{"formula": "hydrogen-passivated germanium (110) surface outside the reaction site", "case": "reaction GeH3* → GeH* + H2(g) (elimination from an adsorbed fragment; the group's H leaves with one of its own H atoms) at two bonded surface atoms (Ge-GeH3 and Ge-H), 1.36 nm² slab cell", "xc": "transition-state theory on ωB97M-V//r²SCAN+rVV10", "remark": "not checked against measurements; a higher saddle may lie on the way; a lower path may exist; the surface rearranged as it relaxed", "log10[k(300 °C)/s⁻¹]": -2.4, "log10[k(400 °C)/s⁻¹]": -0.1, "log10[k(500 °C)/s⁻¹]": 1.7}
{"formula": "otherwise clean Si(001)-2×1, with its top layer of Ge", "case": "reaction SnH2* → SnH* + H* (decomposition of an adsorbed fragment; the group's H moves to a surface Ge atom that is two bonds from its site) bridging the two atoms of one dimer (Ge and Ge), 2.36 nm² cell", "xc": "transition-state theory on r²SCAN+rVV10", "remark": "this method missed its lab check on barriers", "lg(k/s⁻¹) for passage through the transition state at 400 °C": 9.1, "lg(k/s⁻¹) for passage through the transition state at 600 °C": 9.8, "lg(k/s⁻¹) for passage through the transition state at 800 °C": 10.3, "lg(k/s⁻¹) for passage through the transition state at 1000 °C": 10.7}
{"formula": "α-cristobalite SiO₂(101) slab with 4.9 single Si–OH groups per square nanometer of surface", "case": "reaction O-Al(iBu)2* → O-AlH(iBu)* + Me2C=CH2 (β-hydride elimination; following O-H* + Al(iBu)3 → O-Al(iBu)2* + isobutane; the grafted Al is bonded to one O and one OH of the surface), periodic cell with a 1.63 nm² cross section", "xc": "transition-state theory on RPBE//r²SCAN+rVV10", "remark": "not checked against measurements; a higher saddle may lie on the way", "lg(k/s⁻¹) for passage through the transition state at 100 °C": -6.8, "lg(k/s⁻¹) for passage through the transition state at 200 °C": -2.5, "lg(k/s⁻¹) for passage through the transition state at 300 °C": 0.4, "lg(k/s⁻¹) for passage through the transition state at 400 °C": 2.4}
{"formula": "2×1 reconstruction of the clean Si(001) surface", "case": "reaction B2H6(g) → BH3* + BH3* (dissociative adsorption; the two halves go to opposite ends of two neighbouring dimers) at whichever two nearby dimer atoms give the lowest path (bare Si and bare Si), 2.36 nm² slab cell", "xc": "transition-state theory on RPBE//r²SCAN+rVV10", "remark": "r2SCAN+rVV10 missed its lab check on barriers", "log k (base 10, s⁻¹) relative to an intermediate as the starting state, T = 800 °C": 10.1, "log k (base 10, s⁻¹) relative to an intermediate as the starting state, T = 1000 °C": 10.6}
{"formula": "β-Si₃N₄(0001) terminated with 6.0 NH₂ and 6.0 NH groups per nm²", "case": "reaction N-SiH2(NMe2)* + NH3 → N-SiH2(NH2)* + HNMe2 (co-reactant's ligand exchange; following N-H* + SiH2(NMe2)2 → N-SiH2(NMe2)* + HNMe2; the grafted Si is bonded to one NH of the surface), periodic cell with a 1.50 nm² cross section", "xc": "transition-state theory on HSE06-D3(BJ)//r²SCAN+rVV10", "remark": "r2SCAN+rVV10 missed its lab check on barriers", "common logarithm of the rate coefficient in s⁻¹ for reaction from the adsorbed state at T = 300 °C": -2.3, "common logarithm of the rate coefficient in s⁻¹ for reaction from the adsorbed state at T = 400 °C": -0.5}
{"formula": "otherwise clean GaAs(110)", "case": "reaction SiH3* → SiH2* + H* (decomposition of an adsorbed fragment; the group's H moves to a surface Ga atom that is two bonds from its site, and its Si atom bonds to a surface As atom that is three or more bonds from its site) at two bonded surface atoms (Ga-SiH3 and As-H), 1.35 nm² cell", "xc": "transition-state theory on rev-vdW-DF2//r²SCAN+rVV10", "remark": "r2SCAN+rVV10 missed its lab check on barriers", "log10[k(400 °C)/s⁻¹]": 4.9, "log10[k(550 °C)/s⁻¹]": 6.2, "log10[k(700 °C)/s⁻¹]": 7.0}